Computed values

hybrid DFT (HSE06) gives Mg on the Si site next to Hf on the Si site in β-Si$_3$N$_4$ [P6$_3$/m] (net spin 1 μB at charge -1 and 0 μB at charge -2) a (−1/−2) CTL above the VBM of 1.54 eV and a (−1/−2) CTL below the CBM of 4.23 eV. r2SCAN+rVV10 gives the removal of one surface atom as CCl(g) on diamond(111), with one H on each top C atom, after replacing 1.1 H per nm² by Cl (0.88 nm² cell) (remark: not checked against measurements; an upper bound) an E$_{removal}$ (easiest site found, any ligands from the surface) of 10.00 eV. HSE06-D3(BJ) on r2SCAN+rVV10 geometries gives one Br atom on free-standing single-layer 1H-WS$_2$ with an opposite-face S divacancy of minimal separation (remark: r2SCAN+rVV10 missed the one such barrier measured; bonds of the sheet break open; new bonds form within the sheet; an electronic state is unsure; partly strain, at r2SCAN+rVV10's lattice constant) an energy of the penetration transition state with respect to the isolated atom of 1.28 eV, an energy at the penetration saddle point, ½ Br$_2$ reference of 2.44 eV and an energy at the highest point of the path through the sheet, relative to an adatom on the pristine sheet of 1.99 eV. rev-vdW-DF2 predicts that a bilayer of PtSSe (S-Pt-Se from the bottom) on PtSSe (Se-Pt-S from the bottom) sliding from AcB CbA to AcB AcB stacking (sites lettered from the bottom, anions in capitals) (remark: not checked against measurements) has an a (constrained to the monolayer lattice constant a$_{ML}$) of 3.628 angstrom. HSE06 on r2SCAN geometries predicts that an O atom (bonded to 1 Ga and 2 Zn; 2.98 Å from the defect) at an O vacancy (charge 0; the missing O was bonded to 1 In and 2 Zn; nearest metals Zn at 1.6 Å, Zn at 1.7 Å, In at 1.8 Å, Zn at 2.8 Å and In at 3.0 Å) in a-In–Ga–Zn–O with cation ratio In:Ga:Zn = 1:1:4 (remark: such values missed their lab check; a learned potential made the glass) has a C_Q(¹⁷O) of 4.57 MHz. r2SCAN-D4/SMD//B3LYP-D4 predicts that the aqueous cleavage of the Si-N bond of SiF3-NHSiH3 (a cluster model of silicon nitride) by acid hydrolysis with H3O⁺ (2 further explicit waters, etchant at 1 mol/L, associative path) (remark: this method missed its lab check) has a complexation free energy at 25 °C (reactant complex minus separated reactants) of 32.6 kJ/mol, a G(TS1) − G(separated reactants) for Si–O formation at 25 °C of 52.3 kJ/mol, a ΔG for forming the first intermediate, an adduct, from the separate reactants at 25 °C of 46.7 kJ/mol, a relative free energy of the second transition structure (H transfer) at 25 °C, with the sum of the isolated reactants set to zero of 41.1 kJ/mol, a G(INT2, adduct) − G(separated reactants) at 25 °C of 0.8 kJ/mol and a Gibbs energy of the third activated complex (Si-O bond forming) minus the summed Gibbs energies of the individual reactants at 25 °C of 21.9 kJ/mol. DFT (LDA) predicts that a perovskite SrTiO$_3$/SrHfO$_3$ (110) superlattice (1 and 3 cation planes in turn, stress-free, space group P21, pseudocubic axes a ≤ b, single domain at 0 K and fixed strain) (remark: not checked against measurements; the cell is polar, so this may be a frozen ferroelectric's response; omits the quantum motion that keeps real SrTiO3 non-polar) has an out-of-plane ε$_r$ between E = ±1 MV/cm of 37.1, a polarization change ΔP$_⊥$ under 1 MV/cm applied normal to the layers of 3.19 μC/cm² and a stored energy density U at 1 MV/cm along the stacking direction of 1.59 J/cm³. DFT-PBEsol predicts that niobium atoms randomly occupying rhodium lattice sites in Rh [Fm$\bar{3}$m] (2.9 per 100 lattice sites) has an atomic RMSD from ideal lattice sites of 0.02 angstrom and a greatest principal strain in any simulation cell with respect to the perfect crystal of equal volume, uncertain by ≤2 points of 0.1 %. HSE06-D3(BJ)//r2SCAN+rVV10 predicts that the ligand transfer F* + BCl3 → Cl* + BFCl2, which hands Cl to a top Ga atom (originally bonded to 5 F; already with 1 Cl in place of as many F) on (01$\bar{1}$2) GaF$_3$ at the fivefold site (2.01 nm² cell) (remark: not checked against measurements) has an E$_{ads}$ before reaction (negative = bound) of -1.08 eV. r2SCAN on HSE06 geometries predicts that Ga on the P site in zinc-blende GaP [F$\bar{4}$3m] (charge 0, spin 1, about C3v symmetry, nucleus: Ga with 4 P at 2.35 to 2.36 Å, 6.05 Å from the atom with the most spin, mean of 3 alike) (remark: the ground state is unsure) has a ∫(ρ↑ − ρ↓) dV over the atom's Voronoi cell of 0.010 electrons. r2SCAN on r2SCAN+rVV10 geometries gives intact adsorbed InCl3 on silylated SiO$_2$ (α-cristobalite, (101) face) with 2.4 –OSi(CH₃)₃ and 2.4 residual OH per nm² (coverage 0.61 per nm²) (remark: one of several forms of this termination) an adsorption-induced vacuum level shift ΔE$_{vac}$ (relative to the surface without adsorbate) of 0.46 eV. HSE06 ΔSCF on r2SCAN+rVV10 geometries gives a Cl atom (bonded to Cl, and to Hf of the surface) of intact adsorbed Cl2 on HfO$_2$(001) (monoclinic, fluorinated, bridging F: 7.6 nm⁻²) (coverage 0.95 per nm²) (remark: its lab check passed, but had no case like this; one of several forms of this termination; the surface is metastable, as it has a lower form; less sure, as electrons probably drifted into a level that the hole pulls down) a binding energy E$_b$ of the chlorine 2p3/2 level with respect to the vacuum level of the surface without adsorbates (calibrated to one measured line) of 207.13 eV. RPBE on rescaled r2SCAN geometries predicts that the Cu-H pair (Cu on Mo's site and interstitial H) in Mo [Im-3m] (108-site supercell, 3.60 Å apart, sharing 1 host neighbour, H beside 4 Mo) (remark: not checked against measurements) has a pair binding energy (positive when binding is favorable) of 0.053 eV. r2SCAN-D4//ωB97X-D3(BJ) predicts that the protolytic elimination of HCl from SiCl$_4$ + CH$_3$SH to form SiCl$_3$SCH$_3$ in the gas phase (remark: the same calculation in ωB97M-V missed its lab check on activation energies) has an enthalpic barrier at 298 K from infinitely separated reactants along the singlet reaction path of 109.0 kJ/mol. PBEsol ΔSCF on r2SCAN+rVV10 geometries gives an N atom (in C2H5N; bonded to 2 C, and to Cu of the surface) of the adsorbed product of the step NMe2* → MeN=CH2* + H* (earlier: NMe2 is adsorbed alone) on bare (111)-oriented copper surface (coverage 1.14 per nm²) (remark: not checked against measurements; the product may have lower forms) a core-level N 1s binding-energy shift (relative to N bonded to H and 2 C in gaseous HNMe2, after adding the adsorbate-free surface's work function) of -0.88 eV. HSE06//r2SCAN+rVV10 predicts that the removal of one surface atom as GeBr4(g) on Ge(110), with one H on each top Ge atom, after replacing 4.4 H per nm² by Br (1.36 nm² cell) (remark: not checked against measurements; an upper bound) has an E$_{removal}$ (easiest site found, any ligands from the surface) of 4.86 eV. DD-r2SCAN gives N on the O site in tetragonal rutile SnO$_2$ (net spin 0 μB at charge +5 and 1 μB at charge +4) (remark: it has rearranged away from the named sites; the same atoms are lower as another defect; an unsure charge correction) a (+5/+4) CTL above the VBM of 0.66 eV and a (+5/+4) CTL below the CBM of 3.33 eV. transition-state theory on r2SCAN+rVV10 with PBEsol's prefactor predicts that a single Mo adatom at a close-packed step of Nb(110) (remark: this method missed its lab check on barriers; the adatom is metastable, as it's lower once it enters or rearranges the surface; the slab's magnetism may be an artefact) has a periphery-diffusion hopping rate per path along the foot of the step at 25 °C of 1.1e+06 s⁻¹, a periphery-diffusion hopping rate per path along the foot of the step at 100 °C of 2.1e+07 s⁻¹, a periphery-diffusion hopping rate per path along the foot of the step at 250 °C of 5.5e+08 s⁻¹ and a periphery-diffusion hopping rate per path along the foot of the step at 400 °C of 3.4e+09 s⁻¹. r2SCAN+rVV10 gives anatase TiO$_2$:Zn,W (1 Zn and 1 W at Ti sites, 16-formula-unit cell) (lowest arrangement found, stress-free, space group Pmm2, the ideal anatase cell's axes a ≤ b) (remark: not checked against measurements) a lattice parameter a of 3.778 angstrom, a lattice parameter b of 3.788 angstrom, a lattice parameter c of 9.591 angstrom and a cell volume divided by the number of formula units of 34.32 Å3. DFT (r2SCAN) predicts that an Ir atom dissolved interstitially in amorphous SiBCN with 8% H content (charge -1, mean over cells' lowest sites) (remark: the glass is a bond-switching model; the guest binds to a flaw of the glass in some cells) has a Bader charge of Ir of -0.66 e and a net spin magnetization of 0.0 μ_B. transition-state theory on RPBE//r2SCAN+rVV10 predicts that the reaction AsH3(g) → AsH2* + H* (dissociative adsorption; AsH2 goes to the Ga atom and H to the As atom) at two bonded surface atoms (bare Ga and bare As) on bare GaAs (110) slab subjected to +1.5% in-plane strain (1.39 nm² cell) (remark: r2SCAN+rVV10 missed its lab check on barriers) has a decadic logarithm of the rate per available site in 1/s, from the gas phase over the barrier, at 1 Torr and 400 °C of -5.7, a decadic logarithm of the rate per available site in 1/s, from the gas phase over the barrier, at 1 Torr and 550 °C of -4.1 and a decadic logarithm of the rate per available site in 1/s, from the gas phase over the barrier, at 1 Torr and 700 °C of -3.0. DLPNO-CCSD(T)/CBS//B3LYP-D4 plus ωB97M-V/SMD solvation gives the aqueous cleavage of the Si-P bond of SiH2(OH)-PH2 (a cluster model of phosphorus-doped silicon) by F⁻ with NH4⁺ (3 further explicit waters, etchant at 1 mol/L, its parts already together, associative path) (remark: this method missed its lab check) a Δ‡G at 25 °C (greatest increase from the reactants or any preceding local minimum) of 45.9 kJ/mol and a log10 of the per-bond transition state theory rate in s⁻¹ at 25 °C with 1 M preformed etchant complex of 4.8. DFT (r2SCAN) gives OsSi [Pm$\bar{3}$m] (remark: not checked against measurements) a ballistic conductance per cross-sectional area of the bulk crystal for [110] transport at room temperature of 0.457 ×10¹⁵ S/m². RPBE//rev-vdW-DF2 predicts that the reaction SiCl$_4$* → SiCl$_3$* + Cl* on Ru/Si-terminated CsCl-type RuSi(110) precovered with 14.4 Si per nm² (0.97 nm² cell) (remark: DFT didn't follow the whole path; the reactant is unbound in this method, so this means little) has an energy barrier for the surface reaction from the adsorbed initial state of 1.13 eV.